{"compound": "monoclinic Cd5ZnS4Te2", "space_group": "Cm", "method": "HSE06", "mean bond length at the S site for 4-fold coordination [angstrom]": 2.562}
{"compound": "rhombohedral lithium hexachlorohafnate", "space_group": "R-3", "system": "uniaxially strained by -3% along [11-20]", "method": "LDA", "ΔE vs. the undeformed cell [meV per atom]": 3.322, "uniaxial stress σ (positive in tension) [GPa]": -1.658}
{"compound": "chalcopyrite GaAlP2", "method": "HSE06", "remark": "doubtful: it includes the strain energy of another functional's geometry", "energy relative to the R3m phase [meV per atom]": 1.22}
{"compound": "monoclinic Cs2H2SSe", "space_group": "Pm", "method": "PBEsol", "wavenumber of the lowest-lying optical phonon at the Brillouin zone centre (negative if imaginary) [1/cm]": 14.55, "average ε_∞": 3.086, "orientationally averaged refractive index in the long-wavelength limit": 1.757}
{"compound": "tetragonal MoTa2NbC4", "space_group": "P4/mmm", "method": "PBEsol", "V/N [Å³/atom]": 11}
{"compound": "trigonal Cd3SSeTe", "space_group": "P3m1", "method": "PBEsol", "bulk modulus B_0 [GPa]": 69}
{"compound": "BaSrCa2Pt", "space_group": "P4/mmm", "method": "r²SCAN-L", "V/N [Å³/atom]": 40}
{"compound": "cubic Sr2ScAlO6", "space_group": "Fm-3m", "method": "PET-OMAD-S (machine-learned potential)", "bulk modulus B_0 [GPa]": 146}
{"compound": "monoclinic Sr4Mg2Sb3As", "space_group": "Cm", "method": "PET-MAD-S 1.6 (machine-learned potential)", "heat of formation [eV atom⁻¹]": -1.2}
{"compound": "hexagonal Ti6SnSb2", "space_group": "P-62m", "method": "r²SCAN+SOC", "remark": "doubtful: the average over energy may be far from the value at the Fermi level itself, and can even change the other way", "DOS near E_F (about ±0.2 eV) [states/eV per atom]": 0.596}
{"compound": "orthorhombic NbMo2Ir", "space_group": "Ama2", "method": "r2SCAN", "V/N [Å³/atom]": 16}
{"compound": "Cs2PbGeBr6", "space_group": "R-3", "system": "at 3 GPa", "method": "r2SCAN", "computed band gap [eV]": 1.1}